Calculated properties

With DD-PBE0 on HSE06 geometries, we obtain for a substitutional chromium impurity at the gallium site in hexagonal gallium(III) nitride (charge 0, spin 3/2, about C1 symmetry, nucleus: Ga with 4 N at 1.94 to 1.96 Å, 3.21 Å from the atom with the most spin) a C_Q(⁶⁹Ga) of -3.26 MHz and a spin-up minus spin-down electron count in the atom's Voronoi cell of 0.007 electrons.